Task: estimate the DFT (r2SCAN) result for HfFeB₄ (space group Cmmm, no. 65).
Answer: electrons per atom (filled shells, Hf 5d) 2.9, band centre from the Fermi level (filled shells, Hf 5d) -4.71 eV, electrons per atom (filled shells, Fe 3d) 6.8, band centre from the Fermi level (filled shells, Fe 3d) -2.56 eV, electrons per atom (filled shells, B 2p) 2.6 and band centre from the Fermi level (filled shells, B 2p) -5.72 eV

Q: What does r²SCAN+U give for CsGeVF₆ (space group P1, no. 1)?
A: The electrons per atom (filled shells, Cs 5p) is 6.0, the band centre from the valence band top (filled shells, Cs 5p) is -7.13 eV, the electrons per atom (filled shells, Ge 4s) is 1.7, the band centre from the valence band top (filled shells, Ge 4s) is -5.27 eV, the electrons per atom (filled shells, Ge 4p) is 0.9 and the band centre from the valence band top (filled shells, Ge 4p) is -4.75 eV.

Q: What does DFT (r2SCAN) give for LaPdCuAu (space group R3m, no. 160)?
A: The electrons per atom (filled shells, Cu 3d) is 9.8, the band centre from the Fermi level (filled shells, Cu 3d) is -2.47 eV, the electrons per atom (filled shells, Au 5d) is 9.6 and the band centre from the Fermi level (filled shells, Au 5d) is -5.01 eV.

Q: What does DFT (r2SCAN) give for CsRbSeO₃ (space group P3̄m1, no. 164)?
A: The electrons per atom (filled shells, O 2p) is 5.0 and the band centre from the valence band top (filled shells, O 2p) is -1.97 eV.

Q: What does r²SCAN+U give for MnTi3Sb2(PO4)6 (space group P1)?
A: The electrons per atom (filled shells, Mn 3d) is 5.2, the band centre from the valence band top (filled shells, Mn 3d) is -3.26 eV, the electrons per atom (filled shells, Ti 3d) is 2.0, the band centre from the valence band top (filled shells, Ti 3d) is -4.55 eV, the electrons per atom (filled shells, Sb 5s) is 1.7 and the band centre from the valence band top (filled shells, Sb 5s) is -8.81 eV.

Q: What does DFT (r2SCAN) give for MnNb4C2S4 (space group P2/m)?
A: The electrons per atom (filled shells, Mn 3d) is 5.3, the band centre from the Fermi level (filled shells, Mn 3d) is -3.81 eV, the electrons per atom (filled shells, Nb 4d) is 4.0, the electrons per atom (filled shells, C 2p) is 3.2, the band centre from the Fermi level (filled shells, C 2p) is -4.68 eV and the electrons per atom (filled shells, S 3p) is 4.6.

Task: estimate the DFT (r2SCAN) result for Ac3O4I (space group P4/mmm).
Answer: electrons per atom (filled shells, I 5p) 5.3 and band centre from the valence band top (filled shells, I 5p) -2.24 eV

Task: estimate the DFT (r2SCAN) result for CaW₂B₆ (space group Immm, no. 71).
Answer: electrons per atom (filled shells, W 5d) 4.8, band centre from the Fermi level (filled shells, W 5d) -3.94 eV, electrons per atom (filled shells, B 2p) 2.6 and band centre from the Fermi level (filled shells, B 2p) -4.84 eV